First-principles data

1. palladium tin telluride Pd<sub>2</sub>SnTe<sub>3</sub> (space group P-3m1, no. 164): r2SCAN+rVV10 mean atoms-in-molecules (AIM) charge on Pd -0.30 e, mean atoms-in-molecules (AIM) charge on Sn 0.65 e, mean atoms-in-molecules (AIM) charge on Te -0.02 e
2. ZrAsSe (space group P4/nmm): r²SCAN interband part of Im ε(ω) at a photon energy of 3 eV 16, interband part of Im ε(ω) at a photon energy of 5 eV 14
3. Ba<sub>12</sub>InC<sub>18</sub>H<sub>4</sub> (space group C2/m, no. 12): r2SCAN+rVV10 magnetic moment per atom 0.00 μB per atom
4. Cr(OH)3 (space group R-3): HSE calculated E<sub>g</sub>^dir 4.40 eV
5. La<sub>8</sub>As<sub>3</sub>PSe<sub>4</sub> (space group R-3m, no. 166): r2SCAN+rVV10 optical dielectric constant (real part, 633 nm) 5.3, ε<sub>2</sub> at 633 nm 1.1
6. K2CrCl4 (space group P4/mmm): r2SCAN+U+rVV10 electron band mass 9.30 mₑ
7. Bi3Se4 (space group Cmmm): r2SCAN+rVV10 unscreened Drude plasma energy 4.89 eV, smallest principal value of unscreened ħω_p 4.37 eV, energy of the lowest-lying plasmon 1.32 eV, width of the transparent region above the plasmon frequency 0.00 eV, solar-weighted absorptance of an optically thick sample 46 %, visible light transmittance of a 10 nm film 15 %
8. Tl<sub>2</sub>GeSe<sub>2</sub>S (space group C2/m, no. 12): r2SCAN+rVV10 E above hull 0.0 meV per atom, cohesive energy of the solid 3.34 eV atom⁻¹, density ρ 6.58 g/cc, formation energy with SOC -0.414 eV atom⁻¹